According to r²SCAN+rVV10//rev-vdW-DF2, the reaction CH3CH(CH3)OH* → CH3CH(CH2)OH* + H* on Mo(110) precovered with 1.7 PhEt per nm² (1.75 nm² cell, PhEt: ethylbenzene) (remark: the same calculation in rev-vdW-DF2 missed its lab check on clean surfaces' barriers; the search may have missed a lower arrangement of the layer; any barrier to entering the layer is left out) has an apparent activation energy relative to the gas-phase reactant of -0.16 eV.